Computed values

At the PET-OMat-S (machine-learned potential) level, ZnGeN2 in R3m shows a bulk elastic modulus of 142 GPa.
According to SevenNet-l3i5 (machine-learned potential), rhombohedral GeSnN2 in R-3m has a bulk elastic modulus of 213 GPa.